Computed values

crystal & system & method & r(Cl–Ga) for the newly formed bond, product [Å] \\
\hline
GaF3(01-12) (6-fold coordinated site) & ligand transfer F* + TiCl4 → Cl* + TiFCl3, which hands Cl to a top Ga atom (originally bonded to 6 F), 2.01 nm^2 surface supercell & r2SCAN+rVV10 & 2.29 \\